K3LaBr6 (R-3, #148); PBEsol; atomic volume 39.8 Å3/atom
alpha′-Ag3In (Pm-3m), Ni substituting for Ag, 4.17% Ni; r2SCAN; a 4.167 Å; mean dopant–neighbour distance over the 12 closest atoms 2.887 Å; ΔV_atom/V_atom -1.329 %
clausthalite (lead monoselenide), Ca_Pb center, 1 in 16; PET-OMat-S (machine-learned potential); energy of substitution -2.81 eV
Cu4CoSnSiS7 (P1, #1); r2SCAN+rVV10 (remark: not the ground state); CBM effective mass 1.66 m0
AlB2-type tantalum diboride, (10-11)-oriented surface, 16.6 Å film; r2SCAN; specific surface energy 1.51 J/m^2
NaAlSe2 (C2/m, #12), (001)-oriented surface, 11.3 Å film; HISS; ionization energy 7.22 eV
Nb2NiSi2 (C2/m, #12); PBEsol; elastic-constant Debye temperature TD 593.9 K
Ta2RhC (R-3m), neutral Ta vacancy, 28-atom cell; MS-B86bl; electronic density of states near the Fermi level (within about 0.4 eV) 0.558 states/eV per atom